Computed values

- PtSn4/6H-SiC(0001) Schottky junction: r²SCAN interfacial energy γ 1.64 J m⁻²
- W/CdZnTe2(001) Schottky junction: r²SCAN interfacial energy γ 1.92 J m⁻²
- MgAu/InGaAs2(001) Schottky junction: r²SCAN interfacial energy γ 0.72 J m⁻²
- Ti2Pd on SiGe(110): r²SCAN interfacial energy γ 0.03 J m⁻²
- ScAs on AlP(001): r²SCAN interfacial energy γ 1.12 J m⁻²
- Ta3Sn on c-BN(110): r²SCAN interfacial energy γ 3.31 J m⁻²
- WB/SiGe(110) Schottky junction: r²SCAN interfacial energy γ 1.64 J m⁻²
- PtTe/Si(111) Schottky junction: r²SCAN interfacial energy γ -0.97 J m⁻²
- ZrNi2Si2/AlN(10-10) Schottky junction: r²SCAN interfacial energy γ 2.39 J m⁻²
- MoIr3/4H-SiC(0001) Schottky junction: r²SCAN interfacial energy γ 0.71 J m⁻²
- MgIn/Ge(001) Schottky junction: r²SCAN interfacial energy γ 0.57 J m⁻²
- TaSi2/Si(110) Schottky junction, with N segregated at the interface: r²SCAN interfacial energy γ 1.32 J m⁻²